DFT results

When UO2Br2 (Cmmm) is calculated with r2SCAN+rVV10 with independent particles and HSE06's gap, at long wavelengths, the long-wavelength birefringence in the independent-particle approximation is 0.177 and the zero-frequency IPA refractive index n(0) is 1.94.
We ran r2SCAN+rVV10 with independent particles and HSE06's gap, at long wavelengths on TaSe2Br2 (C2/m) and found that its long-wavelength birefringence in the independent-particle approximation is 0.279 and its zero-frequency IPA refractive index n(0) is 2.58.
We ran r2SCAN with independent particles and HSE06's gap, at long wavelengths on Ca2P2Se6 (P21/c) and found that its long-wavelength birefringence in the independent-particle approximation is 0.081 and its zero-frequency IPA refractive index n(0) is 2.50.
When the lithium copper niobium sulfide Li2CuNbS4 (P31) is calculated with r2SCAN with independent particles and HSE06's gap, at long wavelengths, the long-wavelength birefringence in the independent-particle approximation is 0.019 and the zero-frequency IPA refractive index n(0) is 2.12.
When Sn(NH2)I (Immm) is calculated with r2SCAN with independent particles and optB86b-vdW's gap, at long wavelengths, the long-wavelength birefringence in the independent-particle approximation is 1.690 and the zero-frequency IPA refractive index n(0) is 2.74.
We ran r2SCAN+rVV10 with independent particles and HSE06's gap, at long wavelengths on the sodium gold antimonide Na2AuSb (Cmcm) and found that its long-wavelength birefringence in the independent-particle approximation is 1.684 and its zero-frequency IPA refractive index n(0) is 3.77.
We ran r2SCAN with independent particles and HSE06's gap, at long wavelengths on beta-SnF2 (P212121) and found that its long-wavelength birefringence in the independent-particle approximation is 0.036 and its zero-frequency IPA refractive index n(0) is 1.81.
We ran r2SCAN+rVV10 with independent particles and HSE06's gap, at long wavelengths on MgAl2S4 (R-3m) and found that its long-wavelength birefringence in the independent-particle approximation is 0.054 and its zero-frequency IPA refractive index n(0) is 2.17.